Simulation summary

We ran r2SCAN+rVV10 on a shorted capacitor of polar (Pca21) Hf0.5Zr0.5O2 (001) between Ta-ended TaC(111) electrodes (8 cation planes thick, ordered alloy, rock-salt TaC strained to fit the film, abrupt single-domain model, polarization counted from cubic fluorite, polarized from bottom to top, with one O moved from the film's outermost layer into the electrode at the bottom interface, one per 79 Å², neutral cell, planes counted from the interface that the polarization points away from) (remark: not checked against measurements) and found that its change in band position relative to the Fermi level in cation plane 1 on introducing the defect is 0.26 eV, its change in band position relative to the Fermi level in cation plane 2 on introducing the defect is 0.18 eV, its change in band position relative to the Fermi level in cation plane 3 on introducing the defect is 0.18 eV, its change in band position relative to the Fermi level in cation plane 4 on introducing the defect is 0.14 eV, its change in band position relative to the Fermi level in cation plane 5 on introducing the defect is 0.11 eV and its change in band position relative to the Fermi level in cation plane 6 on introducing the defect is 0.08 eV.
We ran r2SCAN+rVV10 on the short-circuited Mo(110)/Pca2_1-Hf0.5Zr0.5O2(001)/Mo(110) heterostructure (8 cation planes thick, ordered alloy, bcc Mo strained to fit the film, abrupt single-domain model, polarization counted from cubic fluorite, polarized from bottom to top, one added H atom between cation planes 5 and 6 from the bottom, one per 79 Å², neutral cell, planes counted from the interface the polarization points away from) (remark: not checked against measurements) and found that its change in band position relative to the Fermi level in cation plane 1 on introducing the defect is -0.06 eV, its change in band position relative to the Fermi level in cation plane 2 on introducing the defect is -0.14 eV, its change in band position relative to the Fermi level in cation plane 3 on introducing the defect is -0.21 eV, its change in band position relative to the Fermi level in cation plane 4 on introducing the defect is -0.29 eV, its change in band position relative to the Fermi level in cation plane 5 on introducing the defect is -0.36 eV and its change in band position relative to the Fermi level in cation plane 6 on introducing the defect is -0.24 eV.
We ran r2SCAN+rVV10 on the Al(111)/w-Al0.67Sc0.33N(0001)/Al(111) capacitor in short circuit (8 cation planes thick, ordered alloy with zigzag chains of the rarer cation, fcc Al strained to fit the film, abrupt single-domain model, polarized from bottom to top, with one N vacancy in the outermost layer at the top interface, one per 55 Å², neutral cell, planes counted from the interface that the polarization points away from) (remark: not checked against measurements; an electrode reconstructed) and found that its change in band position relative to the Fermi level in cation plane 1 on introducing the defect is -0.01 eV, its change in band position relative to the Fermi level in cation plane 2 on introducing the defect is -0.03 eV, its change in band position relative to the Fermi level in cation plane 3 on introducing the defect is -0.06 eV, its change in band position relative to the Fermi level in cation plane 4 on introducing the defect is -0.10 eV, its change in band position relative to the Fermi level in cation plane 5 on introducing the defect is -0.15 eV and its change in band position relative to the Fermi level in cation plane 6 on introducing the defect is -0.17 eV.